baddeleyite-type HfO2, rhodium in an interstitial position (Rh_i), total spin moment of 0 μB in the +1 charge state and 1 μB in the 0 charge state / r²SCAN (remark: one charge is never the lowest (negative U); such energies were too low in their lab check) / E_opt (vertical), electron photoionization to the conduction band from charge 0: 2.56 eV